LAK on r2SCAN geometries run on amorphous In-Ga-Zn oxide (In:Ga:Zn = 2:3:1), Zn atom (bonded to 5 O; 2.48 Å from the defect) at interstitial H (charge -1; as a hydroxyl; nearest metals Ga at 2.3 Å, Zn at 2.5 Å, In at 2.6 Å, Ga at 3.1 Å and In at 3.1 Å) (remark: such values missed their lab check; a learned potential made the glass; metals trap two of the electrons, and in HSE06 such forms are almost never as stable as charge +1; includes a lasting rearrangement of the glass) finished: nuclear quadrupole coupling constant C_Q of ⁶⁷Zn = 31.1 MHz
LAK on r2SCAN geometries run on amorphous In-Ga-Zn oxide (In:Ga:Zn = 1:4:1), Zn atom (bonded to 5 O; 3.35 Å from the defect) at interstitial H (charge -1; as H on metal; nearest metals Ga at 1.6 Å, Ga at 1.6 Å, Ga at 2.5 Å, Ga at 3.1 Å and Ga at 3.3 Å) (remark: such values missed their lab check; a learned potential made the glass; usually not the lowest form at this charge; includes a lasting rearrangement of the glass; the sign means little, as η is near 1) finished: nuclear quadrupole coupling constant C_Q of ⁶⁷Zn = -14.4 MHz
r2SCAN with semicore states run on a-In-Zn-O (cation ratio In:Zn = 1:3), Zn atom (bonded to 6 O at 2.08 to 2.41 Å), non-defective cell, melt-quench realization 5 (remark: such values missed their lab check; a learned potential made the glass) finished: nuclear quadrupole coupling constant C_Q of ⁶⁷Zn = 13.2 MHz
LAK on r2SCAN geometries run on low-density amorphous InGaZnO4 (5.53 g/cm³), Zn atom (bonded to 4 O; 3.42 Å from the defect) at an O vacancy with one H 4.3 Å away (charge +1; as H on metal; the missing O was bonded to 3 Ga and 1 Zn; the metals nearest to the vacant site are Ga at 2.1 Å, Zn at 2.2 Å, Ga at 2.4 Å, Ga at 2.5 Å and Ga at 3.1 Å) (remark: such values missed their lab check; a learned potential made the glass; the structure isn't a minimum in HSE06) finished: nuclear quadrupole coupling constant C_Q of ⁶⁷Zn = -26.7 MHz
LAK on r2SCAN geometries run on amorphous In-Zn oxide (In:Zn = 1:5), Zn atom (neighbours O at 1.97, 2.01 and 2.03 Å; H at 1.67 Å; nearest metal Zn at 2.67 Å; 1.67 Å from the defect) at an O vacancy holding one H (charge +1; as H on metal; the missing O was bonded to 4 Zn; nearest metals Zn at 1.9 Å, Zn at 2.0 Å, Zn at 2.2 Å, Zn at 2.3 Å and Zn at 2.7 Å) (remark: such values missed their lab check; a learned potential made the glass) finished: nuclear quadrupole coupling constant C_Q of ⁶⁷Zn = 11.5 MHz, η_Q = 0.51
r2SCAN run on amorphous In-Ga-Zn-O (In:Ga:Zn = 1:1:2), Zn atom (bonded to 4 O; 3.30 Å from the defect) at an O vacancy (charge 0; the missing O was bonded to 1 Ga and 2 Zn; nearest metals Zn at 1.6 Å, Ga at 1.6 Å, Zn at 2.1 Å, Zn at 3.3 Å and Ga at 3.3 Å) (remark: such values missed their lab check; a learned potential made the glass; includes a lasting rearrangement of the glass) finished: nuclear quadrupole coupling constant C_Q of ⁶⁷Zn = 21.2 MHz, η_Q = 0.17
r2SCAN run on amorphous In-Ga-Zn-O (In:Ga:Zn = 2:1:2), Zn atom (bonded to 5 O; 3.25 Å from the defect) at an O vacancy holding two H (charge 0; as two H on metals; the missing O was bonded to 3 In and 1 Zn; nearest metals In at 2.0 Å, Zn at 2.1 Å, In at 2.2 Å, In at 2.3 Å and Zn at 3.6 Å) (remark: such values missed their lab check; a learned potential made the glass; the sign means little, as η is near 1) finished: nuclear quadrupole coupling constant C_Q of ⁶⁷Zn = -16.0 MHz, η_Q = 0.95
r2SCAN with semicore states run on amorphous In-Ga-Zn oxide (In:Ga:Zn = 1:3:6), Zn atom (bonded to 4 O at 1.93 to 2.00 Å), defect-free, quenched sample 8 (remark: such values missed their lab check; a learned potential made the glass) finished: nuclear quadrupole coupling constant C_Q of ⁶⁷Zn = 13.1 MHz
LAK on r2SCAN geometries run on amorphous In-Ga-Zn oxide (In:Ga:Zn = 4:1:1), Zn atom (bonded to 5 O; to 4 O without the defect; 2.70 Å from the defect) at interstitial H (charge -1; as a hydroxyl; nearest metals Zn at 2.4 Å, In at 2.5 Å, Zn at 2.7 Å, In at 2.8 Å and In at 3.0 Å) (remark: such values missed their lab check; a learned potential made the glass; it may ionize in a larger cell; metals trap two of the electrons, and in HSE06 such forms are almost never as stable as charge +1) finished: nuclear quadrupole coupling constant C_Q of ⁶⁷Zn = 8.8 MHz
LAK on r2SCAN geometries run on a-In-Zn-O (cation ratio In:Zn = 2:1), Zn atom (bonded to 4 O; 3.36 Å from the defect) at an O vacancy (charge +2; the missing O was bonded to 2 In and 1 Zn; nearest metals In at 2.1 Å, Zn at 2.4 Å, In at 3.0 Å, Zn at 3.0 Å and In at 3.2 Å) (remark: such values missed their lab check; a learned potential made the glass; includes a lasting rearrangement of the glass) finished: nuclear quadrupole coupling constant C_Q of ⁶⁷Zn = -30.9 MHz
LAK on r2SCAN geometries run on amorphous In-Ga-Zn-O (In:Ga:Zn = 5:1:3), Zn atom (bonded to 4 O; 2.02 Å from the defect) at an O vacancy (charge +2; the missing O was bonded to 2 In and 2 Zn; nearest metals Zn at 1.8 Å, Zn at 2.0 Å, In at 2.4 Å, In at 2.4 Å and Ga at 3.1 Å) (remark: such values missed their lab check; a learned potential made the glass; includes a lasting rearrangement of the glass; the sign means little, as η is near 1) finished: nuclear quadrupole coupling constant C_Q of ⁶⁷Zn = 15.3 MHz
LAK on r2SCAN geometries run on a-Ga-Zn-O (cation ratio Ga:Zn = 1:5), Zn atom (bonded to 4 O; 3.79 Å from the defect) at an O vacancy (charge +2; the missing O was bonded to 4 Zn; nearest metals Zn at 2.1 Å, Zn at 2.4 Å, Zn at 2.6 Å, Zn at 3.0 Å and Ga at 3.2 Å) (remark: such values missed their lab check; a learned potential made the glass; includes a lasting rearrangement of the glass) finished: nuclear quadrupole coupling constant C_Q of ⁶⁷Zn = -34.1 MHz
HSE06 on r2SCAN geometries run on a-Ga-Zn-O (cation ratio Ga:Zn = 1:1), Zn atom (bonded to 4 O; 3.67 Å from the defect) at an O vacancy (charge +2; the missing O was bonded to 1 Ga and 3 Zn; nearest metals Ga at 2.1 Å, Zn at 2.2 Å, Zn at 2.3 Å, Zn at 2.4 Å and Zn at 3.7 Å) (remark: such values missed their lab check; a learned potential made the glass) finished: nuclear quadrupole coupling constant C_Q of ⁶⁷Zn = 32.9 MHz
HSE06 on r2SCAN geometries run on a-In-Zn-O (cation ratio In:Zn = 1:2), Zn atom (bonded to 4 O; to 5 O without the defect; 2.44 Å from the defect) at an O vacancy (charge 0; the missing O was bonded to 2 In and 2 Zn; nearest metals In at 1.7 Å, Zn at 2.1 Å, Zn at 2.4 Å, In at 2.6 Å and Zn at 3.2 Å) (remark: such values missed their lab check; a learned potential made the glass; it may ionize in a larger cell) finished: nuclear quadrupole coupling constant C_Q of ⁶⁷Zn = 23.9 MHz
HSE06 on r2SCAN geometries run on amorphous Ga-Zn oxide (Ga:Zn = 1:2), Zn atom (bonded to 3 O; 3.90 Å from the defect) at interstitial H (charge -1; as H on metal; nearest metals Zn at 1.6 Å, Zn at 1.7 Å, Zn at 2.9 Å, Zn at 3.1 Å and Ga at 3.2 Å) (remark: such values missed their lab check; a learned potential made the glass; usually not the lowest form at this charge) finished: nuclear quadrupole coupling constant C_Q of ⁶⁷Zn = 56.5 MHz
HSE06 on r2SCAN geometries run on a-Ga-Zn-O (cation ratio Ga:Zn = 2:1), Zn atom (bonded to 4 O; to 3 O without the defect; 3.70 Å from the defect) at an O vacancy holding one H (charge -1; as H on metal; the missing O was bonded to 2 Ga and 1 Zn; nearest metals Ga at 1.8 Å, Ga at 1.9 Å, Ga at 3.1 Å, Ga at 3.1 Å and Zn at 3.3 Å) (remark: such values missed their lab check; a learned potential made the glass; metals trap two of the electrons) finished: nuclear quadrupole coupling constant C_Q of ⁶⁷Zn = 8.7 MHz